First-principles data

- TiRh2 (Cmmm), +1% biaxial strain in the (001) plane: PET-OMAD-S (machine-learned potential) volume 14.1 Å³ per atom